First-principles data

[HSE06] rhombohedral InNTi2 in R-3m, rhombohedral: density of states within about 0.2 eV of the Fermi level = 0.369 states/eV per atom, mean Fermi velocity = 3.397 10⁵ m/s, shear modulus (Hill average) = 97.22 GPa, Young's modulus (Hill average) = 242.2 GPa, elastic constant C11 = 316.7 GPa, elastic constant C12 = 75.28 GPa
[r²SCAN] TbMnSb2 in P4/nmm, +2.4% biaxial strain in the (001) plane: density of states within about 0.2 eV of the Fermi level = 1.009 states/eV per atom, spin polarisation near the Fermi level = -44.73 %, largest spin moment on one atom = 5.936 μB, mean in-plane stress, positive in tension = 2.729 GPa